1. Si, point defect Te_{Si}, charge state +2: r2SCAN meta-GGA nearest-neighbor Te–Si distance (4 Si atoms) 2.62 angstrom, Te–Si stretching force constant for the 4 nearest Si neighbors 4.4 eV/Å²
2. zinc blende SiC, point defect Te_{C}, q = +1, 1 unpaired spin: HSE06 hybrid DFT nearest-neighbor Te–Si distance (4 Si atoms) 2.34 angstrom, Te–Si stretching force constant for the 4 nearest Si neighbors 14.4 eV/Å²